Computed values

| formula | case | method | remark | result |
|---|---|---|---|---|
| hydroxylated monoclinic HfO2(-111), with 2.3 terminal OH and 2.3 bridging OH per nm² | I atom (bonded to Si, and to Hf of the surface) of intact adsorbed SiI4, coverage 0.76 per nm² | r2SCAN ΔSCF on r2SCAN+rVV10 geometries | its lab check passed, but had no case like this; partly dissociated, with a bond stretched by over 18%; at best metastable, as a reacted form is lower | core-level I 3d5/2 binding energy (from the vacuum level of the adsorbate-free surface, calibrated to one measured line) 624.82 eV |
| hydroxylated anatase TiO2(001) surface (4.7 terminal OH/nm²) | I atom (bonded to Ti of the surface) of reacted SiH2I2 (split into H2ISi (on O) and I (on Ti)), coverage 0.78 × 10¹⁴ cm⁻² | r2SCAN ΔSCF on r2SCAN+rVV10 geometries | its lab check passed, but had no case like this; the real surface's full reconstruction is left out; other products may be lower | core-level I 3d5/2 binding energy (from the vacuum level of the adsorbate-free surface, calibrated to one measured line) 624.14 eV |
| clean CoSi2(111) surface with Si–Co–Si trilayer termination | I atom (in I3Ti; bonded to Ti) of reacted TiI4 (split into I3Ti (on Co and Si) and I (on Co and Si)), coverage 0.91 × 10¹⁴ cm⁻² | r2SCAN ΔSCF on r2SCAN+rVV10 geometries | its lab check passed, but had no case like this; other products may be lower | core-level I 3d5/2 binding energy (from the Fermi level, calibrated to one measured line) 618.62 eV |